First-principles data

- Ta2MoSi in Ama2: r2SCAN+SOC mean atomic volume 15.8 Å3/atom
- Ti2Rh2Co3Ni in Fmmm: PET-MAD-S 1.6 (machine-learned potential) mean atomic volume 12.1 Å3/atom